With r2SCAN meta-GGA, we obtain for a neutral Nb vacancy (site 2 of 3) in TiNbO4 [Cm] (36-atom cell, from the pure elements) a formation enthalpy of 2.3 eV. Calculations on a neutral Al-on-Mg antisite in CaMgAl4 [F-43m] (48-atom cell, from the pure elements) with SOGGA (remark: doubtful) yield a formation enthalpy of 0.7 eV. Calculations on a neutral Zn vacancy (site 4 of 5) in Be2Zn5S4Se3 [R3m] (56-atom cell, from the pure elements) with PET-OMat-S (machine-learned potential) yield a formation enthalpy of 2.5 eV. Calculations on a neutral Cu vacancy in PdCu2In [P4/mmm] (32-atom cell, from the pure elements) with GGA-PBEsol yield a formation enthalpy of 0.5 eV. Calculations on a neutral Ga vacancy (site 1 of 3) in Ga3Al5N7As [Cm] (32-atom cell, from the pure elements) with mBEEF (remark: doubtful: it includes the strain energy of another functional's geometry) yield a formation enthalpy of 1.6 eV. Calculations on a neutral S-on-Te antisite (site 2 of 3) in Sn4S5Te3 [Pm] (24-atom cell, from the pure elements) with MACE-MPA-0 (machine-learned potential) (remark: doubtful: it includes the strain energy of another functional's geometry) yield a formation enthalpy of -0.5 eV. Calculations on a neutral Sn vacancy in Sc3Ir2NiSn3 [P31m] (27-atom cell, from the pure elements) with GGA-PBEsol yield a formation enthalpy of 3.0 eV. With r2SCAN meta-GGA, we obtain for a neutral Al vacancy in FeAl2 [Fddd] (48-atom cell, Fe-rich) (remark: doubtful) a formation enthalpy of 0.3 eV. With GGA-PBEsol, we obtain for a neutral Bi-on-Pd antisite in Ba5Pd2Bi [Fmmm] (32-atom cell, from the pure elements) a formation enthalpy of -1.1 eV. With PET-OMat-S (machine-learned potential), we obtain for a neutral interstitial Li atom in Rb2PtAs2 [C2/c] (30-atom cell, from the pure elements) a formation enthalpy of -0.2 eV. Calculations on a neutral O interstitial in La7Bi2SbN2 [I4/mmm] (24-atom cell, from the pure elements) with HSE06 hybrid DFT (remark: doubtful: it includes the strain energy of another functional's geometry) yield a formation enthalpy of -3.9 eV. Calculations on a neutral Na-on-Tl antisite (next to 5 K, 1 Na and 6 Tl) in K8Na3Tl13 [R-3m] (24-atom cell, from the pure elements) with PET-OMAD-S (machine-learned potential) yield a formation enthalpy of 0.4 eV. With r2SCAN+SOC, we obtain for a neutral Ag vacancy (next to 4 Te) in AuAg5Te8 [I-4] (28-atom cell, from the pure elements) (remark: doubtful: it includes the strain energy of another functional's geometry) a formation enthalpy of 0.4 eV. With mBEEF, we obtain for a neutral interstitial H atom in NaMnBi [P4/nmm] (24-atom cell, from the pure elements) (remark: doubtful: it includes the strain energy of another functional's geometry) a formation enthalpy of 0.9 eV. With PET-OMat-S (machine-learned potential), we obtain for a neutral Se vacancy in Ge6S3SeTe2 [Pm] (48-atom cell, from the pure elements) a formation enthalpy of 2.1 eV. Calculations on a neutral Bi vacancy in LaAuBi [P63/mmc] (36-atom cell, from the pure elements) with vdW-DF2 (remark: doubtful: it includes the strain energy of another functional's geometry) yield a formation enthalpy of 0.4 eV.